{"formula": "MnCoAl2", "sg": "P4/mmm", "case": "(110) surface", "xc": "DFT-r2SCAN", "remark": "on (110), next to Al and Mn", "E_a(N2(g) dissociative adsorption, r2SCAN) [eV]": 0.90, "energy barrier for N2 dissociation from the molecularly adsorbed state (r²SCAN) [eV]": 1.13, "N2 dissociation TS energy (r2SCAN) [eV]": 0.896}
{"formula": "Nb5Ru intermetallic", "sg": "#65", "case": "(131) surface plane", "xc": "DFT-r2SCAN", "remark": "on (131), with the saddle 2.19 eV below the gas", "E_a(N2(g) dissociative adsorption, r2SCAN) [eV]": 0.00}
{"formula": "PrSnGe (praseodymium tin germanide)", "sg": "#63", "case": "(010) surface plane", "xc": "DFT-r2SCAN", "remark": "on the Pr side of (010), next to Ge and Pr", "E_a(N2(g) dissociative adsorption, r2SCAN) [eV]": 1.62, "energy barrier for N2 dissociation from the molecularly adsorbed state (r²SCAN) [eV]": 2.26, "N2 dissociation TS energy (r2SCAN) [eV]": 1.620, "adsorption energy ΔE_ads of N2 dissociated into neighboring fragments, calculated with r2SCAN [eV]": 0.54}
{"formula": "Mn5Al intermetallic", "sg": "#65", "case": "(010) surface plane", "xc": "DFT-r2SCAN", "remark": "on the Mn side of (010), with the saddle 0.17 eV below the gas", "E_a(N2(g) dissociative adsorption, r2SCAN) [eV]": 0.00}
{"formula": "K2MnP2", "sg": "Ibam", "case": "(010) surface", "xc": "DFT-r2SCAN", "remark": "on (010), next to K, Mn and P", "E_a(N2(g) dissociative adsorption, r2SCAN) [eV]": 2.15, "energy barrier for N2 dissociation from the molecularly adsorbed state (r²SCAN) [eV]": 2.26, "N2 dissociation TS energy (r2SCAN) [eV]": 2.148, "adsorption energy ΔE_ads of N2 dissociated into neighboring fragments, calculated with r2SCAN [eV]": 0.32}
{"formula": "Co2NbGa", "sg": "Fm-3m", "case": "(110) surface", "xc": "DFT-r2SCAN", "remark": "on (110), with the saddle 0.30 eV below the gas", "E_a(N2(g) dissociative adsorption, r2SCAN) [eV]": 0.00}
{"formula": "Mn2ZnGa", "sg": "P4/mmm", "case": "(111) surface", "xc": "DFT-r2SCAN", "remark": "on (111), next to Ga, Mn and Zn", "E_a(N2(g) dissociative adsorption, r2SCAN) [eV]": 1.89, "N2 dissociation TS energy (r2SCAN) [eV]": 1.892}
{"formula": "NbGaGe (niobium gallium germanide)", "sg": "#63", "case": "(131) surface plane", "xc": "DFT-r2SCAN", "remark": "on (131), next to Ge and Nb", "E_a(N2(g) dissociative adsorption, r2SCAN) [eV]": 1.10, "energy barrier for N2 dissociation from the molecularly adsorbed state (r²SCAN) [eV]": 1.98, "N2 dissociation TS energy (r2SCAN) [eV]": 1.100}
{"formula": "SmFe2Al", "sg": "Pmma", "case": "(001) surface", "xc": "DFT-r2SCAN", "remark": "on (001), next to Al and Sm", "E_a(N2(g) dissociative adsorption, r2SCAN) [eV]": 0.26}